Calculated properties

- Sc3Ir2Sn3 [P-62m]: PBEsol electrical resistivity at 300 K 20.6 μΩ cm
- ZrNiZnAl [No. 164], same cell size and shape as ZrNiAuAl: PBEsol electrical resistivity at 300 K 79.8 μΩ cm
- Pt7Ga [Fm-3m], on the lattice of Rh7Ga: PBEsol electrical resistivity at 300 K 11.4 μΩ cm
- Y2SiSe [No. 166], same cell size and shape as Sc2SiSe: PBEsol electrical resistivity at 300 K 28.0 μΩ cm